DFT results

Compound & Space group & System & Method & Remark & Result \\
\hline
CuAu-I ordered InGaAs$_{2}$ & P$\bar{4}$m2 & vacancy-Zn pair (V$_\text{As}$–Zn$_\text{Ga}$), chemically ordered alloy, most stable configuration at every charge state & HSE06 & not checked against measurements & CTL (+2/0) referenced to the valence band edge, cell volume changed hydrostatically by +1.5% 0.169 eV; (+2/0) charge transition level above the VBM at +2% biaxial strain in the (001) plane 0.281 eV; defect level E(+2/0) − E$_{v}$ in the most stable orientation, uniaxially stressed to +1% strain along [100] in the tetragonal setting 0.073 eV \\
hafnon (HfSiO$_{4}$) & - & Y-B pair (Y$_\text{Hf}$–B$_\text{Si}$), lowest formation energy configuration for each q & HSE06 & the pair may not be bound; the supercell may bias an open shell's anisotropy; a charge isn't stable at this strain; not checked against measurements & CTL (-1/-2) referenced to the valence band edge, cell volume changed hydrostatically by +1.5% 1.604 eV; (-1/-2) charge transition level above the VBM at +2% biaxial strain in the (001) plane 1.522 eV; thermodynamic transition level (-1/-2) relative to the valence band maximum, uniaxial stress along [100] giving +1% strain, energetically preferred orientation 1.600 eV \\
BN & F$\bar{4}$3m & C-Be pair (C$_\text{B}$–Be$_\text{B}$), lowest formation energy configuration for each q & HSE06 & the pair may not be bound; not checked against measurements & CTL (0/-2) referenced to the valence band edge, cell volume changed hydrostatically by +1.5% 5.642 eV; thermodynamic transition level (0/-2) relative to the valence band maximum, uniaxial stress along [110] giving -1% strain, energetically preferred orientation 5.698 eV; thermodynamic transition level (0/-2) relative to the valence band maximum, uniaxial stress along [110] giving +1% strain, energetically preferred orientation 5.615 eV \\